Calculated properties

Calculations on a surface Ni atom (bonded to 4 Si, and to S of the adsorbate; 0.2 Å above the adsorbate-free surface's top heavy atom) beside reacted SF6 (split into F3S (on Ni) and 3 × F (on Si)) on bare NiSi(010), in the setting Pnma, whose b is the shortest axis (coverage 0.89 per nm²) with PBEsol ΔSCF on r²SCAN+rVV10 geometries (remark: its lab check passed, but had no case like this; the thin slab distorts; the surface is metastable, as it has a lower form; its calibration, in a metal, may not carry over; other products may be lower) yield a Ni 2p3/2 core-electron binding energy (CEBE) from E$_F$ on a scale anchored to one measured line of 854.02 eV.